Computed values

With HSE06, we obtain for interstitial Si in α-Al2O3 [R-3c] (charge +2) an on-site force constant of Si (softest direction) of 39.7 eV/Å², an on-site force constant of Si (intermediate direction) of 40.2 eV/Å² and an on-site force constant of Si (stiffest direction) of 40.2 eV/Å².